α-cristobalite SiO2(101) slab bearing 4.9 single silanols (≡Si-OH) per square nanometer of surface, loss peak (mostly the O-H stretch of OH bonded to Hf; the lower in wavenumber of 2 such) in the infrared difference spectrum (after less before, reacting groups only, field normal to the surface, 20 cm-1 line width) of the step Hf-O-H* + Zr(NMe2)4 → Hf-O-Zr(NMe2)3* + HNMe2 (earlier: HfCl4 binds at O-H and loses Cl as HCl, then H2O replaces the grafted group's Cl with OH, releasing HCl (three times)), simulation cell of 1.6 nm² by r2SCAN+rVV10 (remark: not checked against measurements; the product may have lower forms) => decrease in IR intensity per cell (single-line equivalent, matched by peak height) 20 km/mol